Simulation summary

Formula; Space group; System; Method; Energy of formation [eV per atom]
WNiB; Pnma; -; DFT-PBEsol; -0.4
NaLiCu2H4; I-42m; -; hybrid DFT (HSE06); -0.1
MoGaAl4; P6_322; -; DFT (r2SCAN); -0.2
Sc2WO6; P2_1/c; -; r2SCANh; -3.2
HfNbBi2; Pmma; non-spin-polarized; r2SCAN+D4; -0.2
Zr3Nb3O; Fd-3m; -; DFT (r2SCAN); -0.8
Ag2NiGa2Te5; C2; -; r2SCANh; -0.3
Sc2SnS4; Pnma; -; DFT (r2SCAN); -1.7